First-principles data

| Compound | Symmetry | Case | Theory | Remark | Direct non-radiative multiphonon capture cross-section for electrons at 300 K, defect initially in charge state -1 [cm²] |
|---|---|---|---|---|---|
| polar orthorhombic hafnium(IV) oxide | Pca2_1 | O monovacancy, 4-fold Hf-coordinated O site, mean distance 2.18 Å, total magnetic moment 1 μB for q = -1 and 0 μB for q = -2 | HISS + one-dimensional multiphonon theory with HSE06 coupling | such values missed their lab check badly, and real capture can be far faster | 2.8e-17 |